First-principles data

crystal, space group, method, remark, mixing enthalpy with respect to C2 LaYNb2O8 and C2 LaYTa2O8 [meV atom⁻¹]
LaYTaNbO8, C2, r²SCAN, doubtful: it includes the strain energy of another functional's geometry, 0.415